First-principles data

Task: estimate the HSE12s result for SnZn4SSe4 (R3m).
Answer: m_e* 0.82 m_0

Q: What does WC give for HfAuCu4 (F-43m) (at 8 GPa)?
A: The density of states within about 0.2 eV of the Fermi energy is 0.523 states/eV per atom.

Task: estimate the HSE06 result for MgZn2Ga3 (Cmmm).
Answer: atomic volume 17 Å^3/atom

Task: estimate the r²SCAN result for In4Ga2As3Sb3 (P3m1) (+0.5% uniaxial strain along [1-100]).
Answer: mean transverse normal strain -0.125 %